First-principles data

cubic zirconium nitride (ZrN) (Fm-3m), bound Cl–vacancy pair, with the vacancy on the Zr site,, Cl coordinated by 6 N and 4 Zr by r²SCAN => vibrational energy ħω of Cl in the fixed host (lowest of three modes) 31 meV, vibrational energy ħω of Cl in the fixed host (middle of three modes) 31 meV, vibrational energy ħω of Cl in the fixed host (highest of three modes) 42 meV